First-principles data

crystal; system; theory; result
[Fe(NO3)(H2O)5]⁺ in aqueous solution; "octahedral, quintet, ligand bound by 1 O; ligand, in any protonation state: nitrate"; ωB97M-V/SMD//B3LYP-D4 with no outer waters; "Fe charge in Knizia's intrinsic atomic orbital scheme 1.44 e; total IAO charge on coordinated NO3 -0.84 e; mean net charge per inner-sphere water molecule in the intrinsic atomic orbital basis 0.08 e; IAO partial charge of the most positively charged hydrogen atom 0.438 e; net spin population (α − β) on Fe 3.79"
[FeF3(OH)]2- (solvent: water); distorted tetrahedral, quintet; ωB97M-V/SMD//B3LYP-D4 with no outer waters; "Fe charge in Knizia's intrinsic atomic orbital scheme 1.40 e; mean IAO ligand charge ⟨q(F)⟩ -0.86 e; sum of IAO atomic charges over the OH ligand -0.82 e; IAO partial charge of the most positively charged hydrogen atom 0.364 e; net spin population (α − β) on Fe 3.74"
[Fe(OH)(H2O)5]⁺ in aqueous solution; octahedral, quintet; ωB97M-V/SMD//B3LYP-D4 with no outer waters; "Fe charge in Knizia's intrinsic atomic orbital scheme 1.40 e; mean net charge per inner-sphere water molecule in the intrinsic atomic orbital basis 0.07 e; sum of IAO atomic charges over the OH ligand -0.77 e; IAO partial charge of the most positively charged hydrogen atom 0.430 e; net spin population (α − β) on Fe 3.77"
aqueous [Fe(C2H8N2)2(H2O)2]³⁺; "octahedral, doublet, ligand bound by 4 amine N; ligand, in any protonation state: ethylenediamine"; ωB97M-V/SMD//B3LYP-D4 with no outer waters; "Fe charge in Knizia's intrinsic atomic orbital scheme 1.38 e; mean intrinsic atomic orbital charge per ethylenediamine ligand 0.62 e; mean net charge per inner-sphere water molecule in the intrinsic atomic orbital basis 0.19 e; IAO partial charge of the most positively charged hydrogen atom 0.452 e; net spin population (α − β) on Fe 1.09"
aqueous [Fe(NCS)(H2O)5]²⁺; "octahedral, sextet, ligand bound by 1 N; ligand, in any protonation state: thiocyanate"; ωB97M-V/SMD//B3LYP-D4 with no outer waters; "Fe charge in Knizia's intrinsic atomic orbital scheme 1.94 e; total IAO charge on coordinated NCS -0.61 e; mean net charge per inner-sphere water molecule in the intrinsic atomic orbital basis 0.14 e; IAO partial charge of the most positively charged hydrogen atom 0.453 e; net spin population (α − β) on Fe 4.34"
[Fe(NH3)3(H2O)3]2+ (solvent: water); octahedral, quintet; ωB97M-V/SMD//B3LYP-D4 with no outer waters; "Fe charge in Knizia's intrinsic atomic orbital scheme 1.40 e; avg. IAO charge per bound NH3 0.12 e; mean net charge per inner-sphere water molecule in the intrinsic atomic orbital basis 0.08 e; IAO partial charge of the most positively charged hydrogen atom 0.430 e; net spin population (α − β) on Fe 3.79"
[FeF2(H2O)4] (solvent: water); octahedral, quintet; ωB97M-V/SMD//B3LYP-D4 with no outer waters; "Fe charge in Knizia's intrinsic atomic orbital scheme 1.42 e; mean IAO ligand charge ⟨q(F)⟩ -0.84 e; mean net charge per inner-sphere water molecule in the intrinsic atomic orbital basis 0.06 e; IAO partial charge of the most positively charged hydrogen atom 0.426 e; net spin population (α − β) on Fe 3.77"